Relaxed structures from a DFT study of a free-standing (111) film of 5 cation layers cut from polar orthorhombic (Pca21) ZrO2; polar axis c, with 1 HF taken up on each face per 46 Å² cell

They can include metastable forms, forms that only their symmetry keeps from distorting, and reference structures, such as a clean host or a free molecule. Many lattices were held, and may come from another functional. Learned potentials proposed many of the starting structures, and made any amorphous part.

A film (2 F, 2 H, 40 O and 20 Zr atoms), relaxed in r2SCAN+rVV10:
64
Lattice="7.1749 0 0 3.5716 6.3778 0 0 0 29.8" pbc="T T F"
F 6.496 4.8 7.024
H 5.194 5.849 7.239
O 4.563 6.324 7.818
O 8.857 5.839 8.118
O 3.5 2.405 8.159
O 6.97 2.444 8.506
Zr 5.18 1.396 8.863
Zr 1.758 1.617 8.904
Zr 7.195 4.6 8.866
Zr 3.377 4.894 9.102
O 3.313 0.216 9.594
O 8.949 3.686 9.59
O 5.247 4.301 9.598
O 6.721 0.262 10.036
O 4.774 1.965 10.813
O 1.628 1.536 10.949
O 7.217 4.574 11.206
O 3.414 4.501 11.473
Zr 3.492 0.442 11.719
Zr 5.403 3.7 11.758
Zr 8.86 3.424 11.908
Zr 7.194 0.318 12.035
O 5.404 5.805 12.54
O 6.983 2.315 12.565
O 8.807 6.362 12.63
O 3.028 2.112 12.941
O 5.155 3.573 13.84
O 8.398 4.025 13.819
O 7.219 0.217 14.213
O 3.408 0.127 14.727
Zr 7.062 2.502 14.729
Zr 8.947 5.743 14.845
Zr 3.583 2.315 14.939
Zr 5.263 5.427 14.877
O 5.413 1.49 15.487
O 1.614 2.026 15.607
O 3.383 4.31 15.561
O 6.591 4.113 15.931
O 4.779 6.005 16.804
O 8.771 5.61 16.883
O 3.61 2.236 17.169
Zr 1.789 1.347 17.746
O 6.991 2.123 17.7
Zr 3.465 4.5 17.723
Zr 5.241 1.126 17.953
Zr 7.122 4.328 17.95
O 8.964 3.49 18.498
O 6.964 6.313 18.523
O 5.188 3.993 18.605
O 10.173 6.132 18.95
O 1.655 1.22 19.775
O 4.718 1.673 19.846
O 7.192 4.299 20.195
Zr 3.446 0.09 20.723
Zr 8.775 3.005 20.702
O 3.305 4.078 20.714
Zr 5.339 3.428 20.905
Zr 10.589 6.367 20.928
O 6.992 2.028 21.4
O 5.266 5.536 21.399
O 8.737 6.023 21.629
O 2.757 1.69 22.007
H 3.419 2.102 22.594
F 4.873 3.061 22.776
